Calculated properties

Within r2SCAN+rVV10, Rb2Ce2NpS6 [C2/m] is found to have a cerium site moment of 0.95 μ_B and a neptunium site moment of 3.00 μ_B.
MnFe3 [P63/mmc] was studied in DFT (r2SCAN), where its manganese site moment equals -3.83 μ_B and its iron site moment equals 2.40 μ_B.